Calculated properties

| compound | space group | functional | birefringence at 589 nm (if below the direct band gap) | real part of the refractive index at 589 nm (provided the direct gap exceeds the photon energy) |
|---|---|---|---|---|
| Y3GaS6 | Cmc21 | r2SCAN with independent particles and HSE06's gap, at 589 nm | 0.061 | 2.54 |
| double perovskite Sr2CuTeO6 | - | r2SCAN+U with independent particles and r2SCAN+U's gap, at 589 nm | 0.183 | 2.27 |